DFT results

We ran optB86b-vdW on r2SCAN geometries on an iron interstitial defect in TiAlN2 (I41/amd) (an ordered alloy) and found that its magnetic moment on the Fe atom is 0 μB.